DFT results

a-Ga-Zn-O (cation ratio Ga:Zn = 1:5), Zn atom (bonded to 4 O; 3.52 Å from the defect) at an O vacancy (charge +2; the missing O was bonded to 2 Ga and 1 Zn; nearest metals Ga at 1.9 Å, Zn at 2.2 Å, Zn at 3.3 Å, Zn at 3.5 Å and Zn at 3.5 Å) by LAK on r²SCAN geometries (remark: such values missed their lab check; a learned potential made the glass; includes a lasting rearrangement of the glass) => ⁶⁷Zn NMR quadrupolar coupling parameter C_Q -6.4 MHz
a-In-Zn-O (cation ratio In:Zn = 1:5), Zn atom (bonded to 5 O at 1.95 to 2.33 Å), undefected host, quenched structure no. 6 by r2SCAN (remark: such values missed their lab check; a learned potential made the glass) => ⁶⁷Zn NMR quadrupolar coupling parameter C_Q -15.7 MHz, electric field gradient asymmetry parameter 0.46